[r2SCAN] GaVO4 (2 0 -1) surface (C2/m, no. 12), outermost layer O, subsurface V and O: surface energy = 0.8 J/m²
[r2SCAN+rVV10] C7H9Cl4Hg2NO (1 0 0) surface (P-1, no. 2), outermost layer H2Cl, subsurface CCl, H, C, C, N and Hg2C3H3: surface energy = 0.2 J/m²
[r2SCAN] ScPt2Si (0 0 1) surface (Cmcm, no. 63), outermost layer a half-occupied layer of ScSi, subsurface Pt: surface energy = 2.2 J/m²
[r2SCAN+U] ZnCrF6 (01-12) surface (R-3, no. 148), outermost layer F, subsurface 2 F: surface energy = 0.3 J/m²